According to r²SCAN+rVV10, a gain peak (mostly the symmetric N-H stretch of NH2 bonded to Ge) in the infrared difference spectrum (after less before, reacting groups only, field normal to the surface, 20 cm-1 line width) of the step NH3(g) → NH2* + H* (at the two atoms of one dimer (bare Ge and bare Ge)) on otherwise H-covered Si(001)-2×1 (2.4 nm² cell) (remark: the product may have lower forms) has a harmonic vibrational wavenumber ν̃ of 3471 cm⁻¹.